Computed values

We ran HSE06 on an N dangling bond (backed by two Si) near the interface of nitrided SiO2 on Si(110) (0.3 Å into the amorphous SiO2 from interface 2, total charge +1, reaction: among the atoms of N-H + H on an anion, a step that breaks Si-Si, Si-H, Si-H and N-H and forms Si-N, Si-Si and H-H) (remark: one path at one site in one model; not checked against measurements) and found that its reaction energy (negative = exothermic) is 0.34 eV.

We ran r2SCAN on an O vacancy near the interface of amorphous SiO2 on amorphous InGaZnO4 (0.8 Å into the amorphous InGaZnO4 from interface 1, total charge +2, reaction: among the atoms of H in the O vacancy + H on a nearby anion, a step that breaks In-O, Zn-O, Zn-O, O-H and Si-H and forms Ga-O, In-O, Zn-O, O-H and Si-H) (remark: one path at one site in one model; the reactants have a lower arrangement; not checked against measurements) and found that its reaction energy (negative = exothermic) is -0.61 eV.